DFT results

bare Rh(111), etch step CCl4(g) → CCl3 (on 2 Rh) + Cl (on 3 Rh), where the CCl3 is held only through its Cl, with no bond from its C to the surface (CCl4 breaking its C-Cl bond), 0.99 nm² cell; rev-vdW-DF2//r²SCAN+rVV10 (remark: not checked against measurements; a far lower form of the product probably exists; its electronic state is in doubt; r2SCAN+rVV10's magnetism here may be an artefact); energy barrier for the back reaction 0.34 eV
an O dangling bond (backed by two Hf) near the interface of amorphous HfO2 on monolayer WSe2, 1.2 Å into the amorphous HfO2 from interface 2, total charge 0, reaction: O-H + H′2 → O-H′ + HH′; HSE06+D3(BJ) (remark: one path at one site in one model; an end point may not be fully relaxed; more than one step, with one saddle converged; not checked against measurements); barrier height for the reverse reaction 1.02 eV